With ωB97M-V//r2SCAN+rVV10, we obtain for the reaction O-H* + HfCl4 → O-HfCl3* + HCl at a full inhibitor layer of butanethiol (bound by BuSH + OH* → C4H9S* + H2O; 3.0 per nm²), less one molecule per cell, on hydroxylated ZrO2(-111) in the monoclinic phase, with 4.5 bridging OH/nm² (1.33 nm² cell) (remark: not checked against measurements; from a constrained structure, not a true saddle; the products lie above the transition state) a TS energy relative to separated reactants of -2.06 eV and a transition-state destabilization by the inhibitor (positive if raised), inhibited minus uninhibited surface at their respective best sites of 0.35 eV.
Calculations on the CsCl-type RuAl(110) / CsCl-type IrAl(110) junction (listed from the bottom up, strained by up to 0.2%, close-packed rows parallel) with DFT (r2SCAN) (remark: an idealized interface) yield a net Bader charge of the lower RuAl layer normalised by area of -0.1 e/nm² and a Bader-partitioned net charge per unit area of the upper IrAl of 0.1 e/nm².
With r2SCAN on r2SCAN+rVV10 geometries, we obtain for intact adsorbed TaF5 on a-SiO2 (4.1 OH/nm²) (coverage 0.69 per nm²) (remark: one small patch, and a learned potential made the glass; the surface is metastable, as it has a lower form) an adsorption-induced vacuum level shift ΔE_vac (relative to the surface without adsorbate) of 0.41 eV.
Calculations on perovskite SrTiO3 with 4 La for Sr and 4 Al for Ti in 8 formula units (one quasi-random cell, stress-free, space group Cc, pseudocubic axes a ≤ b ≤ c) with DFT-LDA (remark: not checked against measurements; omits the quantum motion that keeps real SrTiO3 non-polar; includes local shifts around the defects) yield an average a-axis polar displacement of titanium atoms of 0.008 Å, an average polar displacement of Ti along b of 0.016 Å, a mean Ti polar displacement along the c axis of 0.016 Å and an ionic polarisation (point-charge model, formal valences) of 1.4 μC/cm2.